HSE06 on r2SCAN geometries predicts that an O atom (bonded to 2 Ga and 1 Zn; to 2 Ga and 2 Zn without the defect; 2.37 Å from the defect) at an O vacancy (charge +2; the missing O was bonded to 2 Ga and 1 Zn; nearest metals Ga at 2.1 Å, Ga at 2.7 Å, Zn at 2.7 Å, Ga at 3.4 Å and Zn at 3.9 Å) in a-InGaZnO₄ obtained at a quenching rate of 270 K ps⁻¹ (remark: such values missed their lab check; a learned potential made the glass; the sign means little, as η is near 1) has a quadrupole coupling C_Q of ¹⁷O of -5.24 MHz.
HSE06 on r2SCAN geometries predicts that an O atom (bonded to 3 In and 1 Ga; 2.75 Å from the defect) at interstitial H (charge -1; as H on metal; nearest metals Zn at 1.5 Å, Ga at 2.1 Å, In at 2.6 Å, In at 3.2 Å and Ga at 3.5 Å) in amorphous indium gallium zinc oxide with an atomic ratio of In:Ga:Zn = 2:1:1 (remark: such values missed their lab check; a learned potential made the glass; usually not the lowest form at this charge; the sign means little, as η is near 1) has a quadrupole coupling C_Q of ¹⁷O of -2.73 MHz.